DFT results

## Li2InSbSe4 (I-4m2)
BEEF-vdW results
electronic density of states near the Fermi level (within about 0.2 eV): 0.103 states/eV per atom

## (101) Ta5Mo4Pt surface (P4/mmm), 6.3 Å film
r2SCAN meta-GGA results
remark: doubtful
electronic density of states near the Fermi level (within about 0.2 eV): 0.791 states/eV per atom

## (100) HfTiC2 surface (Pmmn), 9.5 Å film
DFT (PBEsol) results
electronic density of states near the Fermi level (within about 0.2 eV): 0.383 states/eV per atom

## YCu2As2 (P-3m1)
r2SCAN meta-GGA results
electronic density of states near the Fermi level (within about 0.2 eV): 0.453 states/eV per atom

## (110) YZrCo2 surface (P4/mmm), 9.0 Å film
DFT (PBEsol) results
electronic density of states near the Fermi level (within about 0.2 eV): 0.870 states/eV per atom

## (110) Sc3Ru2Ni surface (P4/mmm), 6.7 Å film
vdW-DF-cx results
electronic density of states near the Fermi level (within about 0.2 eV): 0.846 states/eV per atom

## Ba2AuSe (Pmmn), (100) surface, 9.1 Å film
r2SCAN meta-GGA results
electronic density of states near the Fermi level (within about 0.2 eV): 0.609 states/eV per atom

## NiCu2Zn3 (P4/mmm)
DFT-LDA results
electronic density of states near the Fermi level (within about 0.2 eV): 0.360 states/eV per atom

## Pt2Cu3Al2 (R3m)
BEEF-vdW results
electronic density of states near the Fermi level (within about 0.2 eV): 0.428 states/eV per atom

## (001) CaNiIn2 surface (Cmcm), 7.5 Å film
DFT (PBEsol) results
remark: doubtful
electronic density of states near the Fermi level (within about 0.2 eV): 0.639 states/eV per atom

## (110) NbWMo2 surface (F-43m), 6.7 Å film
HSE06 hybrid DFT results
electronic density of states near the Fermi level (within about 0.2 eV): 0.872 states/eV per atom

## Mg2LaPt (Cmcm), (010) surface, 10.3 Å film
HSE06 hybrid DFT results
electronic density of states near the Fermi level (within about 0.2 eV): 0.507 states/eV per atom

## (11-20) BaMgAgGa surface (R3m), 4.7 Å film
HSE06 hybrid DFT results
electronic density of states near the Fermi level (within about 0.2 eV): 0.466 states/eV per atom

## SrN (C2/m)
TM results
electronic density of states near the Fermi level (within about 0.2 eV): 0.501 states/eV per atom

## Pt (I4/mmm)
DFT (PBEsol) results
electronic density of states near the Fermi level (within about 0.2 eV): 1.097 states/eV per atom
⟨vF⟩: 6.698 10⁵ m/s

## (110) Ir2PtNiAl4 surface (P4mm), 10.4 Å film
DFT (PBEsol) results
electronic density of states near the Fermi level (within about 0.2 eV): 0.479 states/eV per atom